DFT results

crystal & space group & system & theory & remark & result \\
\hline
HfSeTe & P3m1 & Br substituting for Se (site 1 of 4), substituted fraction x = 1/16 & HSE12s & - & density of electronic states g(E) within roughly 0.4 eV on either side of the Fermi level 0.192 states/eV per atom \\
PbCGe2Si6 & Cm & - & DFT (PBEsol) & - & E$_{f}$ 0.3 eV per atom \\
AuCuInSn$_{3}$ & P3m1 & neutral vacancy on the Cu sublattice (next to 2 In and 6 Sn), 36-atom supercell & DFT (PBEsol) & - & density of electronic states g(E) within roughly 0.4 eV on either side of the Fermi level 0.419 states/eV per atom \\
CsZnBr$_{3}$ (001) & C2/m & slab thickness = 17.4 Å & HSE06 hybrid DFT & - & electron affinity (EA) 2.0 eV \\
Ca$_{5}$MgGa$_{2}$ & Fmmm & neutral antisite Ga on the Ca sublattice (14-fold site), 32-atom supercell & r2SCAN meta-GGA & - & density of electronic states g(E) within roughly 0.4 eV on either side of the Fermi level 0.749 states/eV per atom \\
Ca$_{4}$Pd$_{2}$N (100) & I4/mmm & slab thickness = 9.3 Å & HSE03 & doubtful: the k-mesh, or the interpolation on it, may be too coarse & density of electronic states g(E) within roughly 0.2 eV on either side of the Fermi level 0.316 states/eV per atom \\
CuIn$_{4}$AlSe$_{8}$ & P-42m & S substituting for Se (next to 1 Cu and 2 In), substituted fraction x = 1/16 & MACE-MPA-0+D3(BJ) (machine-learned potential) & - & ΔE$_{sub}$ -0.2 eV \\
Ru$_{4}$IrCo$_{5}$ & P3m1 & - & r2SCAN meta-GGA & - & density of electronic states g(E) within roughly 0.4 eV on either side of the Fermi level 0.917 states/eV per atom; spin polarization ratio near the Fermi energy -33.78 %; largest single-site spin moment (m$_{max}$) 1.885 Bohr magnetons \\
ordered Si$_{0.5}$Ge$_{0.25}$Sn$_{0.25}$ & Pmm2 & As substituting for Sn (next to 2 Ge and 2 Sn), substituted fraction x = 1/8 & r2SCAN+SOC & - & density of electronic states g(E) within roughly 0.4 eV on either side of the Fermi level 0.155 states/eV per atom \\
RuCoNi2Al4 & P4/mmm & neutral Ni-on-Co antisite, 32-atom cell, from the pure elements & r2SCAN+rVV10 & doubtful: it includes the strain energy of another functional's geometry & ΔE$_{f}$ -0.1 eV \\
YZn$_{4}$Ga$_{2}$ (110) & Cmmm & slab thickness = 11.6 Å & DFT-LDA & - & density of electronic states g(E) within roughly 0.2 eV on either side of the Fermi level 0.354 states/eV per atom \\
CuSiO3 & Pmma & Li substituting for Si, 25% Li & r2SCAN+D3(BJ)-ATM & not the ground state; doubtful: the moment doesn't fit the electron count, so bands are partly filled on this k-mesh & total spin magnetic moment of the cell 3.912 Bohr magnetons; largest single-site spin moment (m$_{max}$) 0.541 Bohr magnetons \\
Zr$_{2}$Ti$_{2}$GeSi & P4mm & Al substituting for Si, substituted fraction x = 1/4 & SOGGA & - & ΔE$_{sub}$ 1.9 eV \\
Ru$_{4}$Ni$_{3}$ (001) & C2/m & slab thickness = 7.6 Å & r2SCAN meta-GGA & - & density of electronic states g(E) within roughly 0.2 eV on either side of the Fermi level 1.331 states/eV per atom \\
Pd$_{2}$P (111) & Fm-3m & slab thickness = 9.8 Å & r2SCAN+D3(BJ)-ATM & - & density of electronic states g(E) within roughly 0.2 eV on either side of the Fermi level 0.542 states/eV per atom \\
In$_{3}$B$_{3}$P$_{5}$As & P3m1 & Si substituting for B (next to 3 As and 1 P), substituted fraction x = 1/9 & PET-OMat-S (machine-learned potential) & - & ΔE$_{sub}$ -0.3 eV \\
TlFeS2 & C2/m & neutral Fe vacancy, 32-atom cell & r2SCAN meta-GGA & doubtful & mean radial displacement of the defect's first coordination shell (positive outward) 0.162 Å; maximum atomic displacement in the host lattice 0.286 Å \\
In8P5As3 & Cm & Pb substituting for In (site 5 of 6), 1 in 16 & r2SCAN meta-GGA & - & unit-cell parameter a 12.02 Å; unit cell dimension b 8.499 Å; cell length c 10.41 Å; ⟨d$_{NN}$⟩ (dopant site, 4-fold coordination) 2.757 Å; lattice volume change on a per-atom basis 1.520 % \\
ordered Hf$_{0.5}$Ti$_{0.5}$CoCuAl & P$\bar{4}$m2 & neutral Al vacancy (14-fold site), 32-atom cell & DFT (PBEsol) & - & density of electronic states g(E) within roughly 0.4 eV on either side of the Fermi level 0.698 states/eV per atom \\
Ti3TaCoAl5 & P4mm & (110) surface, 7.9 Å film & r2SCAN+rVV10 & - & WF 4.3 eV \\
LaMnFeSi$_{2}$ (100) & I-4m2 & slab thickness = 7.9 Å & r2SCAN meta-GGA & - & surface energy σ 1.6 J m⁻² \\
SrLaTi$_{2}$O$_{6}$ & Pmn2$_{1}$ & neutral antisite La on the Sr sublattice, 40-atom supercell, referenced to the pure elements & r2SCAN meta-GGA & - & ΔE$_{f}$ -0.2 eV \\
Ba$_{4}$In$_{2}$O & I4$_{1}$/amd & Bi substituting for In, substituted fraction x = 1/8 & r2SCAN meta-GGA & - & ΔE$_{sub}$ -0.9 eV \\
ordered PbS$_{0.25}$Se$_{0.25}$Te$_{0.5}$ & Pmmm & - & MS2 & - & computed bandgap energy 0.2 eV \\